Calculated properties

We ran HSE06@PBE on an AlB2N3(100) slab [I-4m2] (8.1 Å film) and found that its ionization potential is 6.4 eV.
When Zr4C3N [Pm-3m] is calculated with PW91 (remark: doubtful), the density of states within about 0.4 eV of the Fermi level is 0.207 states/eV per atom.
When the (10-10) surface of Pb3SeTe2 [P-3m1] (11.6 Å film) is calculated with DFT-PBEsol, the surface energy is 0.4 J/m².
When a lithium indium oxide(11-20) slab [R-3m] (7.9 Å film) is calculated with DFT-PBEsol, the mean distance to the nearest neighbour is 2.032 Å, the distance between the film's outermost nuclei is 6.224 Å and the shortest distance between two atoms is 1.903 Å.
We ran PBE+D3(BJ) on the (100) surface of Mg2ZnO3 [C2/m] (19.2 Å film) and found that its ionization potential is 5.3 eV.
When Cd4STe2Se [Pmm2] is calculated with DFT (LDA), the mean electron effective mass is 0.05 electron masses.
We ran DFT-r2SCAN on La2B4O8BrCl [P1] and found that its density is 4.239 g/cm³, its mean distance to the nearest neighbour is 1.679 Å, its lattice constant a is 4.242 Å, its lattice constant b is 6.640 Å, its lattice constant c is 8.334 Å and its mean distance from Cl to its nearest neighbour is 2.932 Å.
We ran rev-vdW-DF2 on a Vac_Mg^0 center (site 2 of 7) in LiMg14Zr [Amm2] (32-atom cell, from the pure elements) (remark: doubtful: it includes the strain energy of another functional's geometry) and found that its formation energy is 0.9 eV.
We ran DFT-PBEsol on the (0001) surface of hexagonal La2O3 [P-3m1] (12.1 Å film) and found that its mean distance to the nearest neighbour is 2.414 Å, its distance between the film's outermost nuclei is 10.21 Å and its shortest distance between two atoms is 2.337 Å.
We ran Stillinger-Weber (force field) on Cd2Hg2SeTe3 [Cm] and found that its shear modulus (Hill average) is 18.45 GPa, its Young's modulus (Hill average) is 48.65 GPa, its highest zone-centre vibration of the computed cell is 222.3 cm⁻¹, its energy of mixing from Cd4SeTe3 and Hg4SeTe3 in the Cm structure is -0.683 meV/atom, its Poisson's ratio (Hill average) is 0.319 and its longitudinal speed of sound in a polycrystal is 3.147 km/s.
When a Vac_Sn^0 center (next to 3 S and 3 Se) in SnSSe [P3m1] (36-atom cell, from the pure elements) is calculated with SevenNet-0 (machine-learned potential) (remark: doubtful: it includes the strain energy of another functional's geometry), the formation energy is 4.0 eV.
We ran DFT-r2SCAN on a PtPdSi2(010) slab [P2_1/m] (7.1 Å film) and found that its work function is 4.9 eV.
We ran RPBE on a (001)-oriented slab of Ta2WSi6 (about 13 Å thick ({0001} on the underlying hexagonal axes), with V for the outermost Ta) and found that its density of states within about 0.2 eV of the Fermi level is 0.561 states/eV per atom, its spin polarisation near the Fermi level is -18.61 % and its largest spin moment on one atom is 0.860 μB.
When a Ta_i^0 center in TaSTe [I-4m2] (24-atom cell, from the pure elements) is calculated with DFT (LDA) (remark: doubtful: it includes the strain energy of another functional's geometry), the formation energy is -0.8 eV.
When a Sc_Ti center in Hf2TiSe6 [P-3m1] (1 in 4) is calculated with DFT-PBE (remark: doubtful: it includes the strain energy of another functional's geometry), the substitution energy is -0.8 eV.
When an antifluorite potassium selenide(111) slab [Fm-3m] (12.9 Å film) is calculated with DFT-PBE, the electron affinity is 1.2 eV.